Computed values

We ran DFT (r2SCAN) on In substituting for Sc in ScTe2 in C2/m (1 in 10) (remark: doubtful: the cells may differ in a second way, such as a distortion that only some of them made, so their differences needn't come from the stated change) and found that its energy of substitution is 3.06 eV.

When Pt2LaMg2(100) surface in I4/mmm (6.1 Å slab) is calculated with DFT (LDA) (remark: doubtful), the density of electronic states g(E) within roughly 0.2 eV on either side of the Fermi level is 0.318 states/eV per atom.

We ran r2SCAN+SOC on YMg2Sr(110) surface in P4/mmm (13.9 Å slab) and found that its work function is 3.27 eV.

When Cu4In3Bi in Pmm2 is calculated with DFT (r2SCAN), the bulk modulus B_0 is 81 GPa.

We ran DFT (r2SCAN) on CrWV3 in C2/m and found that its minimum interatomic distance is 2.534 Å.

We ran hybrid DFT (HSE06) on Ge substituting for O (site 1 of 2) in orthorhombic LaGaO3 in Pnma (1 in 24) and found that its energy of substitution is 9.01 eV.

When a neutral Al-on-Ga antisite (site 2 of 3) in InGa3Al4N8 in P1 (32-atom cell, from the pure elements) is calculated with DFT-PBEsol (remark: doubtful: it relaxed to a cell whose proportions differ from the given one's by over 8%), the formation energy E_f is -1.75 eV.

We ran DFT (r2SCAN) on BiPbSbO6 in P312 and found that its isotropic aggregate V_S is 2.324 km/s and its elastic-constant Debye temperature T_D is 311.2 K.